First-principles data

Task: estimate the r²SCAN+rVV10 result for a CuBS$_{2}$(101) [I-42d]/Sr$_{3}$SiO$_{5}$(110) [P4/ncc] junction.
Answer: interface separation energy 0.971 J/m2, shortest interatomic distance across the interface 1.30 Å and interfacial dipole 2.08 eV

Q: What does r²SCAN+rVV10 give for the Ag(110) (Fm-3m)/Ag2BaSnSe4(010) (I222) interface, lattice match 3?
A: The shortest interatomic distance across the interface is 2.58 Å and the interfacial dipole is -0.829 eV.

Task: estimate the r²SCAN+rVV10 result for Fm-3m Fe3Si(111) on R-3m NaYS2(0001), fit 2 (remark: this method failed a lab check: work of separation).
Answer: interface separation energy 1.19 J/m2

Task: estimate the r²SCAN+rVV10 result for a BeTe(110) [F-43m]/MnS(100) [Fm-3m] junction.
Answer: interface separation energy 0.255 J/m2, shortest interatomic distance across the interface 2.19 Å and interfacial dipole 0.375 eV

Q: What does r²SCAN+rVV10 give for a HfSe$_{3}$(101) [P2$_{1}$/m]/AlAs(100) [F-43m] junction?
A: The interface separation energy is 0.948 J/m2, the shortest interatomic distance across the interface is 2.43 Å and the interfacial dipole is -0.700 eV.

Q: What does r²SCAN+rVV10 give for P63/mmc Pm(0001) on Pnma TiSi(001), fit 2?
A: The interface separation energy is 2.74 J/m2, the shortest interatomic distance across the interface is 2.85 Å and the Φ(Pm) − Φ(TiSi) is -0.550 eV.

Q: What does r²SCAN+rVV10 give for a Ge(111) [Fd-3m]/Bi$_{2}$Te$_{3}$(0001) [R-3m] junction?
A: The interface separation energy is 0.561 J/m2, the shortest interatomic distance across the interface is 2.75 Å and the interfacial dipole is 0.211 eV.

Task: estimate the HSE06 + spin-orbit coupling result for Zn0.125Cd0.875Se/Cd0.6875Mg0.3125Se on GaSb(110).
Answer: conduction-band offset (Cd$_{0.6875}$Mg$_{0.3125}$Se minus Zn$_{0.125}$Cd$_{0.875}$Se) 0.296 eV, valence-band offset (Zn$_{0.125}$Cd$_{0.875}$Se minus Cd$_{0.6875}$Mg$_{0.3125}$Se) 0.206 eV, calculated E$_{g}$(Zn$_{0.125}$Cd$_{0.875}$Se) 1.40 eV and calculated E$_{g}$(Cd$_{0.6875}$Mg$_{0.3125}$Se) 1.90 eV